DFT results

* BaS3Sn [#62], (012) surface plane: r²SCAN surface energy 0.42 J m⁻²
* AcRh3O6 [C2/m]: HSE calculated smallest valence-to-conduction band separation at the same k-point 3.42 eV
* ISW [#216]: r²SCAN K0 54 GPa
* IrRh2 [#166], wavelength: 633, thickness: 10: GGA-PBEsol b* component in CIE L*a*b* color space 1, C*ab 2, solar absorptivity of a planar surface 20 %, visible light transmittance of a film 10 nm thick 8 %, width of the energy window where the principal components of Re ε differ in sign 0.00 eV, polarization contrast in reflectance at 633 nm 7 points
* ordered Cs2CdGe0.5Si0.5Te4 [#9]: r2SCAN+rVV10 mean atomic volume 40.8 Å3/atom
* BeTe [P42/mnm]: DD-r2SCANH with spin-orbit coupling Eg^dir − Eg (DD-r2SCANH) 0.29 eV
* Mg3O4V [#13]: r2SCAN+U, Reuss's bound at 300 K r2SCAN+U Reuss bulk modulus BR at 300 K 162.6 GPa
* Sr3LaO4 [I4/mmm]: r²SCAN photon-energy span of the optically clear window above the lowest-lying plasmon mode 3.13 eV, width of the energy window where the principal components of Re ε differ in sign 0.00 eV, C*ab 17, L* value 26, CIE a* 5, b* component in CIE L*a*b* color space 16
* Sr2ZrNbO6 [P21/c]: r²SCAN root mean square Fermi velocity 3.50 10⁵ m/s, plasma energy along the a direction 2.18 eV, b-axis plasma frequency 2.71 eV, plasma frequency ωp along c 2.42 eV
* Mo2O8Sn [#198]: TASK calculated smallest vertical gap minus fundamental gap at the TASK level 0.07 eV
* ordered Mg2.25Zn0.75N2 [#123]: r²SCAN formation energy from the elements -0.68 eV per atom
* Se2TeZr [#6]: r2SCAN+rVV10 formation energy from the elements -1.13 eV per atom